Computed values

DFT-HSE06 run on monoclinic HfO2, hafnium-site magnesium, charge -1, spin 1/2, about C1 symmetry, nucleus: O with 2 Hf at 2.16 to 2.23 Å and 1 Mg at 2.17 Å, with the most spin (remark: this charge is never the stable one) finished: local p-channel spin population (PAW-sphere projection) = 0.684 electrons